PBE+D3(BJ) predicts that ReWS$_2$Se$_2$ [P3m1] (at 6 GPa) has a volume change of -7.769 %.
r2SCAN predicts that InGa$_2$P$_2$As [P3m1] (at 4 GPa) has a volume change of -4.726 %.
r2SCAN predicts that TiTa$_2$Nb$_2$Ru$_5$ [P4/mmm] (at 2.5 GPa) has a volume change of -1.019 %.
PBE predicts that TaSiC$_2$ [P6$_3$mc] (at 3 GPa) has a volume change of -1.461 %.
PBE gives Li$_2$TaSbO$_6$ [R3] (at 6 GPa) a volume change of -3.983 %.
PBE gives TiGeO$_4$ [P$\bar{4}$m2] (at 2 GPa) a volume change of -1.944 %.
PBE gives RhNiAl$_2$ [P4/mmm] (at 4.5 GPa) a volume change of -2.400 %.
PBEsol gives TaNbSe$_5$ [I4mm] (at 2 GPa) a volume change of -4.567 %.
PBEsol gives TaVO$_5$ [I4mm] (at 4 GPa) a volume change of -2.725 %.
PBE+D3(BJ) predicts that TiSnS4 [P-3m1] (at 2 GPa) has a volume change of -4.588 %.
r2SCAN+rVV10 predicts that GeBiSbTe4 [R-3m] (at a pressure of 8 GPa) has a volume change of -13.62 %.
PBEsol predicts that InGa4P5 [R3m] (at 1 GPa) has a volume change of -1.209 %.
PBEsol gives ordered W$_{0.5}$Mo$_{0.5}$N [P3m1] (at 2 GPa) a volume change of -0.504 %.
PBEsol predicts that ordered Sn$_{0.25}$Si$_{1.75}$GeC [P3m1] (at 10 GPa) (remark: doubtful: the cells may differ in a second way, such as a distortion that only some of them made, so their differences needn't come from the stated change) has a volume change of -9.136 %.
rVV10 predicts that MoReTe4 [P-6m2] (at 3 GPa) has a volume change of -6.532 %.
LDA gives SrAs$_2$O$_6$ [P$\bar{3}$1m] (at 8 GPa) a volume change of -5.584 %.